Computed values

r2SCAN predicts that a Hf(Zr) center in rhombohedral B1 I12 Zr6 (space group No. 148) (1/12 substitution) (remark: doubtful: the average over energy may be far from the value at the Fermi level itself, and can even change the other way) has a density of states within about 0.4 eV of the Fermi level of 0.169 states/eV per atom.